| crystal | symmetry | theory | result |
|---|---|---|---|
| monoclinic PbFeF5 | C2/c | r²SCAN+U | mean Fe spin moment together with the spin it induces in its surroundings 5 μ_B |
| tetragonal Ti4AlBi2 | I4/mcm | r²SCAN | mean Ti spin moment together with the spin it induces in its surroundings 0.96 μ_B |